With r²SCAN with half a core hole, we obtain for an O atom (neighbours Zn at 1.96 Å (which has 4 O), Zn at 2.08 Å (4 O), Zn at 2.11 Å (4 O), In at 2.14 Å (5 O)) in InGaZnO4 in a low-density amorphous state at 5.24 g/cm³ (sample 4, generated by quenching, no defect introduced, smeared by 1 eV, energy axis anchored to the peak position measured for ZnO) (remark: not checked against measurements; a learned potential made the glass) a σ_peak (O K-edge absorption, 1st of 2 peaks) of 1.09 Mb and an O K-edge absorption cross section at the 2nd of 2 peaks of 0.44 Mb.
Calculations on an O atom (neighbours Ga at 1.86 Å (which has 4 O), Zn at 1.96 Å (4 O), In at 2.15 Å (6 O); 2.49 Å from the defect) at an O vacancy (charge +2; the missing O was bonded to 1 Ga and 3 Zn; nearest metals Zn at 2.1 Å, Ga at 2.3 Å, Zn at 2.5 Å, Zn at 2.6 Å and Zn at 3.1 Å) in non-crystalline In–Ga–Zn oxide with [In]:[Ga]:[Zn] = 1:3:6 (broadening width 1 eV, energies corrected to reproduce the experimental peak in ZnO) with LAK with a full core hole on r²SCAN geometries (remark: not checked against measurements; a learned potential made the glass; includes a lasting rearrangement of the glass) yield a σ_peak (O K-edge absorption, 1st of 2 peaks) of 0.92 Mb and an O K-edge absorption cross section at the 2nd of 2 peaks of 0.42 Mb.
With r²SCAN with a full core hole, we obtain for an O atom (neighbours Ga at 1.81 Å (which has 4 O), Zn at 1.86 Å (4 O), Zn at 2.03 Å (5 O)) in non-crystalline In–Ga–Zn oxide with [In]:[Ga]:[Zn] = 1:1:4 (sample 1, generated by quenching, no defect introduced, smeared by 1 eV, energy axis anchored to the peak position measured for ZnO) (remark: not checked against measurements; a learned potential made the glass) a σ_peak (O K-edge absorption, 1st of 4 peaks) of 1.18 Mb, an O K-edge absorption cross section at the 2nd of 4 peaks of 0.72 Mb, a σ_abs at the 3rd of 4 O K-edge peaks of 0.41 Mb and a σ_peak (O K-edge, peak 4 of 4) of 0.45 Mb.